DFT results

thermal atomic layer deposition of Mo on Mo(110) using Mo(C$_6$H$_6$)$_2$, CH$_3$CH$_2$I and H$_2$, pulsed in that order, doses: 10 Pa for 2 s then 100 Pa for 10 s then 100 Pa for 10 s, with 5 s purges by a mean-field microkinetic model on rev-vdW-DF2 (worse than guessing on published processes) (remark: this model missed its lab check; the model has no sink for the precursor's carbon, so any that stays limits growth; no growth of Mo, with solid MoC favoured; that may be false, as this functional puts deposition too far uphill; the lack of growth may be false, as a ligand can't leave in the model) → net per-cycle Mo growth at 100 °C 0.011 atoms/nm²
amorphous form of InGaZnO$_4$, O atom (neighbours Ga at 1.84 Å (which has 4 O), Zn at 1.95 Å (4 O), In at 2.12 Å (4 O); 3.2 Å from the defect) at an O vacancy (charge +1; the missing O was bonded to 1 In and 3 Zn; nearest metals Zn at 2.0 Å, In at 2.1 Å, Zn at 2.2 Å, Zn at 2.5 Å and Zn at 3.4 Å) by HSE06 on r²SCAN geometries (remark: not checked against measurements; a learned potential made the glass; it may ionize in a larger cell; this form is never the stable one in HSE06) → ¹⁷O isotropic hyperfine coupling constant -54.6 MHz, smallest-magnitude ¹⁷O A-tensor principal component -44.0 MHz, intermediate-magnitude ¹⁷O A-tensor principal component -44.3 MHz, ¹⁷O hyperfine principal value (largest in magnitude) -75.5 MHz
adsorbed Mo(C$_6$H$_6$)$_2$ on amorphous SiO$_2$ at an OH coverage of 4.1 groups per nm², molecular adsorbate, areal density 0.69 nm⁻² by RPBE-D3//r²SCAN+rVV10 (remark: the same calculation in r2SCAN+rVV10 missed its lab check; one small patch, and a learned potential made the glass; the surface is metastable, as it has a lower form) → E$_{ad}$ (negative values indicate attraction to the surface) -1.05 eV
AlN$_2$Ti [I4$_1$/amd, No. 141], Si$_{\mathrm{Al}}$ defect, alloy with ordered site occupancies by optB86b-vdW on r²SCAN geometries (remark: not checked against measurements) → dissolution energy of Si with elemental bulk Si and Al as reference states 2.29 eV
reaction Ru(Me-amd)2(CO)2* → Ru(CH3NC(CH3)NCH2)(Me-amd)(CO)2* + H* on Ru(10-11), Me-amd: N,N'-dimethylacetamidinate by harmonic transition-state theory on RPBE//rev-vdW-DF2 → log10 of the rate constant of the forward reaction in s⁻¹ at 200 °C 5.6, log10 of the rate constant of the forward reaction in s⁻¹ at 300 °C 6.7, log10 of the rate constant of the forward reaction in s⁻¹ at 400 °C 7.5, log₁₀(k_−1/s⁻¹), reverse step, per site with θ = 1 for each reacting adsorbate, T = 300 °C 4.4, log10 of the reactive sticking probability at 300 °C -6.8
amorphous form of In$_2$O$_3$, O atom (bonded to 4 In; 3.98 Å from the defect) at an O vacancy holding two H (charge +2; as one H on metal and a hydroxyl; the missing O was bonded to 4 In; nearest metals In at 1.9 Å, In at 2.2 Å, In at 2.3 Å, In at 2.5 Å and In at 3.7 Å) by HSE06 on r²SCAN geometries (remark: such values missed their lab check; a learned potential made the glass) → ¹⁷O quadrupole coupling constant (C_Q) 2.13 MHz
2×1-reconstructed Si(001), otherwise H-terminated, reaction BH2* + H* → BH* + H2(g) (elimination from an adsorbed fragment; the group's H leaves with the other site's H) at neighbouring atoms of two dimers in one row (Ge-BH2 and Ge-H), periodic surface cell, 2.36 nm² by r²SCAN+rVV10 (remark: not checked against measurements; the surface rearranged as it relaxed) → ΔE$_r$ at the best site identified, products at infinite separation 0.86 eV
Pt$_3$Ta [P2$_1$/m, No. 11], crystal structure from r²SCAN, cell edges a, b, c in order of increasing length by r²SCAN + SOC → resistivity-mean free path product ρλ in the constant-λ approximation (from the orientationally averaged conductivity) 31.5 ×10⁻¹⁶ Ω m²
AlIr [Pm$\bar{3}$m, No. 221], Co$_{\mathrm{Al}}$ defect by PBEsol + defect scattering theory (remark: not checked against measurements; may not be converged with the cell's size; spin-orbit coupling would change it; the functionals differ widely) → dρ_0/dc (c → 0) 21.9 μΩ cm per at.%
otherwise hydrogen-terminated Si(110) surface, band of the bend of SiH bonded to Ge and two Si (2 modes per cell) at the reacting site after the step GeH3* → GeH* + H2(g) (at two bonded surface atoms (Ge-GeH3 and Ge-H)), supercell cross-section 1.3 nm² by r²SCAN+rVV10 (remark: not checked against measurements; this method's intensities are noisy on Si and Ge, and weak ones by twofold or more; the product may have lower forms) → infrared band strength per cell for out-of-plane polarisation 0.5 km/mol
the gas-phase dissociative electron attachment e⁻ + Zn(CH2tBu)Cl → Zn(CH2tBu) + Cl⁻ by PBE0-D3(BJ)//ωB97X-D3(BJ) (remark: not checked against measurements) → 0 K thermochemical limit for the reaction 1.09 eV
amorphous In-Ga-Zn oxide (In:Ga:Zn = 1:1:2), In atom (bonded to 6 O at 2.13 to 2.37 Å), defect-free, quenched sample 3 by HSE06 on r²SCAN geometries (remark: such values missed their lab check, which had only other elements; a learned potential made the glass) → QCC C_Q for In-115 -129 MHz
WAlB [Cmcm], (111) top surface, current in that plane and perpendicular to [10-1], single crystal with fully diffuse surfaces by r²SCAN + a Boltzmann size-effect model (remark: not checked against measurements; its bulk resistivity comes from a calculation that missed its lab check) → 295 K resistivity of a square nanowire, 5 nm × 5 nm cross-section 194 μΩ-cm, 295 K resistivity of a square nanowire, 10 nm × 10 nm cross-section 124 μΩ-cm, 295 K resistivity of a square nanowire, 20 nm × 20 nm cross-section 88.9 μΩ-cm
gas-phase proton-transfer reaction SnCl$_4$ + CH$_3$OH → Sn(CH$_3$O)Cl$_3$ + HCl by transition-state theory with Eckart tunneling on CCSD(T)//ωB97X-D3(BJ) (remark: the same calculation in ωB97M-V missed its lab check on rates; its basis overbinds saddles with such heavy atoms, so the barrier is probably too low) → log10 k$_{HPL}$ at 100 °C (k in cm³/molecule/s) -20.5, log10 k$_{HPL}$ at 200 °C (k in cm³/molecule/s) -19.0, log10 k$_{HPL}$ at 300 °C (k in cm³/molecule/s) -18.1, log10 k$_{HPL}$ at 400 °C (k in cm³/molecule/s) -17.4
wurtzite AlN with Mg on 4.17% of the cation sites and V on 2.08% of the cation sites, stress-free, one quasi-random Al45Mg2VN48 cell, lowest unconstrained path found for polarization reversal in 48 formula units by HSE06 on r²SCAN+rVV10 geometries → computed band gap (at the transition state) 2.6 eV
amorphous In-Ga-Zn-O (In:Ga:Zn = 2:1:1), Ga atom (bonded to 5 O at 1.85 to 2.02 Å), pristine, quenched model 2 by DFT (r2SCAN) (remark: such values missed their lab check; a learned potential made the glass) → C_Q (e²qQ/h) of ⁷¹Ga 7.6 MHz, asymmetry parameter η of the electric field gradient tensor 0.49
extra barium atom in CH$_2$-bridged organosilicate glass (SiCOH) with a CH$_2$ bridge fraction of 0.25, defect charge +2, E$_F$ at mid-gap, mean over cells (lowest-energy site in each) by r²SCAN+rVV10 on r²SCAN geometries (remark: not checked against measurements; the glass is a bond-switching model) → heat of solution relative to bulk Ba -1.61 eV, incorporation energy relative to an isolated Ba atom -3.81 eV
Cu_5/1T-PtSe$_2$ (monolayer), putative global minimum, unreacted with the surface by DFT-PBEsol (remark: the same calculation in r2SCAN+rVV10 missed its lab check; rests on an intact structure that is metastable against reacting with the surface; the flat form isn't level) → fragmentation energy, N → 3 + 2 atoms, both fragments adsorbed 1.54 eV
CTa [Fm$\bar{3}$m, No. 225], Ti impurity, chemical potentials bounded by the elemental phases or spontaneous vacancy formation, competing compounds not considered by RPBE on r²SCAN geometries (remark: not checked against measurements) → equilibrium E$_a$ for interstitial diffusion from the ground-state site, Ta-rich 11.27 eV, equilibrium E$_a$ for interstitial diffusion from the ground-state site, C-rich 11.68 eV
isolated neutral C–Ba atom pair, state: lowest found, energy reference: free atoms by scalar-relativistic CCSD(T) (remark: not checked against measurements) → interatomic potential at 1 Å 64.28 eV, interatomic potential at 1.1 Å 39.71 eV, interatomic potential at 1.2 Å 24.05 eV, interatomic potential at 1.3 Å 14.25 eV, interatomic potential at 1.4 Å 8.142 eV, interatomic potential at 1.5 Å 4.297 eV
the aqueous cleavage of the Si-O bond of Si(CH3)2-O in the ring Si(CH3)2O(SiH2O)2 (a cluster model of a low-k organosilicate) by water (helped by H3PO4), 3 further explicit waters, etchant at 1 mol/L, direct path with no adduct by LC-ωPBE-D3(BJ)/SMD//B3LYP-D4 (remark: this method missed its lab check) → free energy of the pre-reaction complex with respect to the isolated reactants at 25 °C 20.3 kJ mol⁻¹, Gibbs energy at 25 °C of the activated complex (forming Si···O, breaking Si···O, transfer of 2 H) minus that of the isolated reactants 90.1 kJ mol⁻¹, G$_{rel}$ of the product complex (25 °C, reference: infinitely separated reactants) 20.8 kJ mol⁻¹
monoclinic HfO$_2$, (N$_{\mathrm{i}}$ + H$_{\mathrm{i}}$) complex, total spin moment of 0 μB in the +2 charge state and 1 μB in the +1 charge state, with a metastable structure in the +2 charge state by DFT (r2SCAN) (remark: a lower electronic state was found; one charge is never the lowest (negative U); one vibration describes it poorly; such values missed their lab check) → S$_{HR}$ in charge state +2, from the geometry of charge state +1 27, ħω_eff, charge state q = +2, along the +2/+1 configuration coordinate 54 meV, ħω_eff, charge state q = +1, along the +2/+1 configuration coordinate 31 meV
amorphous Ga-Zn-O with Ga:Zn = 1:2, Zn atom (bonded to 4 O; 2.91 Å from the defect) at an O vacancy holding one H (charge +1; as H on metal; the missing O was bonded to 2 Ga and 2 Zn; nearest metals Ga at 1.7 Å, Zn at 2.5 Å, Zn at 2.7 Å, Zn at 3.4 Å and Ga at 3.6 Å) by DFT (r2SCAN) (remark: not checked against measurements; a learned potential made the glass; includes a lasting rearrangement of the glass; without the cell's charged background, about 0.2 eV higher per unit of positive charge; with the core hole its sign may differ) → ΔE$_B$(Zn 1s, initial state) with respect to the pristine-film Zn average 0.43 eV, Zn 1s BE shift (initial state only, same atom, defective minus pristine) 0.40 eV
clean Ru(0001) vs. amorphous SiO$_2$ with 4.1 OH/nm², initial uptake of bis(2,4-dimethylpentadienyl)ruthenium after the inhibitor bis(dimethylamino)dimethylsilane (100 Pa; a layer with a one-molecule gap in each cell wherever it stays), p$_{precursor}$ = 10 Pa by transition-state theory on r²SCAN+rVV10 (no better than guessing on published processes) (remark: this method missed its lab check on sticking probabilities; first steps on ideal surfaces, not a film's selectivity; one patch of a glass that a learned potential made; the slab has a lower form; this approach missed its lab check on selectivity; uptake on Ru(0001) may be too high; uptake on SiO2 may be too high) → log10(R_Ru(0001)/R_SiO$_2$) for uptake at 150 °C 11.8, log10(R_Ru(0001)/R_SiO$_2$) for uptake at 250 °C 10.4, log10(R_Ru(0001)/R_SiO$_2$) for uptake at 350 °C 9.5
amorphous HfSiO$_4$ network, reaction Si-O + H2O → Si-OH + H-O of one molecule with one Si-O bond, for cleavage of an individual 1.65 Å Si–O bond chosen for a low-lying transition state, target Si bearing 4 O, departing O shared by 1 Si and 2 Hf at 102° and 127° to that bond by transition-state theory on r²SCAN+rVV10 (remark: not checked against measurements; a learned potential made the glass; other bonds change too; the search is unsure in glasses with a metal; the highest of 2 saddles; includes the molecule's move from another atom, where it may react more easily; rough, as the saddle's unstable mode wasn't resolved; the attacked bond doesn't fully break; a higher saddle may lie on the way; no tunnelling or back reaction) → log10 rate coefficient (s⁻¹, molecule already at the bond, 400 °C) 10.3, log10 rate coefficient (s⁻¹, molecule already at the bond, 900 °C) 11.4
atomic O adsorbed on GaN(0001), with H on three in four of the top Ga atoms, coverage of 0.95 nm⁻² by r²SCAN+rVV10 (remark: the slab has an unscreened polarization field; at best metastable, as a reacted form is lower in r2SCAN+rVV10; a bond of the surface opens) → shortest interfacial O-Ga bond, adsorbate O to substrate Ga 1.78 Å, shortest interfacial O-N bond, adsorbate O to substrate N 1.55 Å
amorphous Al2O3 with 7.2 OH per nm², reaction Mo(CO)6 → Mo(CO)5* + CO at a full inhibitor layer of 2,2,6,6-tetramethyl-3,5-heptanedione (enol) (bound by Hthd + OH* → C11H19O2* + H2O; 1.8 per nm²), 1.11 nm² cell, gas at 10 Pa by transition-state theory on HSE06-D3(BJ)//r²SCAN+rVV10 (remark: not checked against measurements; a structure isn't fully relaxed; from a constrained structure, not a true saddle; one patch of a glass that a learned potential made; the slab has a lower form; with estimated vibrations) → log10(k/s⁻¹) from the adsorbed state at 250 °C -36.9
ZrO$_2$ in the tetragonal P42/nmc structure with Y replacing 6.25% of the cations, charge-balanced by vacancies on 1.56% of the O sites, Zr$_{30}$Y$_2$O$_{63}$ SQS supercell, one configuration, matched to the polar phase's (001) plane at -3% biaxial strain, own lowest-energy orientation by r²SCAN+rVV10 (remark: not checked against measurements) → average high-frequency dielectric constant ε$_∞$ 5.03
amorphous Ga-Zn-O with Ga:Zn = 1:1, Zn atom (neighbours O at 1.93, 2.01, 2.05 and 2.06 Å; H at 1.73 Å; nearest metal Zn at 2.97 Å; 1.73 Å from the defect) at interstitial H (charge 0; as H on metal; nearest metals Zn at 1.7 Å, Zn at 2.0 Å, Ga at 3.0 Å, Ga at 3.1 Å and Ga at 3.1 Å) by HSE06 on r²SCAN geometries (remark: a learned potential made the glass; the isotropic part lacks core polarization; this form is never the stable one in HSE06) → ⁶⁷Zn Fermi contact coupling constant -9.2 MHz, ⁶⁷Zn hyperfine principal value (smallest in magnitude) -10.7 MHz, principal value of A(⁶⁷Zn) with the second-largest magnitude 11.8 MHz, largest-magnitude principal value of the ⁶⁷Zn hyperfine tensor -28.6 MHz
amorphous In-Ga-Zn-O (In:Ga:Zn = 1:2:1), Zn atom (bonded to 4 O; 3.97 Å from the defect) at an O vacancy holding one H (charge -1; as H on metal; the missing O was bonded to 1 In, 2 Ga and 1 Zn; nearest metals Ga at 1.6 Å, In at 1.8 Å, Ga at 2.1 Å, Zn at 2.6 Å and Zn at 3.6 Å) by DFT (r2SCAN) (remark: such values missed their lab check; a learned potential made the glass; metals trap two of the electrons, and in HSE06 such forms are almost never as stable as charge +1) → ⁶⁷Zn quadrupolar coupling constant C_Q 16.5 MHz, asymmetry parameter η of the electric field gradient tensor 0.54
rutile TiO$_2$ with 1 Zn_Ti and 1 V_O per 8-f.u. cell, lowest in energy of the arrangements tried, relaxed to σ$_{ij}$ = 0, Cm space group, indexed on the ideal rutile cell with a ≤ b by DFT (LDA) (remark: the same calculation in r2SCAN+rVV10 missed its lab check; the cell is polar, so this may be a frozen ferroelectric's response; undoped rutile TiO2 comes out much too soft) → frequency of the soft mode polarized along a 107 1/cm, frequency of the soft mode polarized along b 107 1/cm, soft-mode frequency (E ∥ c) 129 1/cm, Δε$_{soft}$/ε$_{ion}$ along a 0.18, relative contribution of the soft mode to the lattice dielectric constant along b 0.18, c-axis soft-mode contribution normalized to the c-axis ionic dielectric constant 0.22
wurtzite AlN(0001) capacitor with short-circuited Pt(111) electrodes, monodomain ferroelectric 6 cation layers thick, fcc Pt constrained to its in-plane lattice, abrupt interfaces by PBEsol on r²SCAN+rVV10 geometries (remark: the same calculation in HSE06 missed its lab check; the film is so thin that its interfaces distort its middle; an electrode reconstructed) → electron Schottky barrier height with polarization pointing away from the interface 2.98 eV, electron barrier height for polarization directed toward the interface 2.99 eV, p-type SBH (polarization away from the interface) 1.24 eV, hole SBH at the interface on the head side of the polarization vector 1.23 eV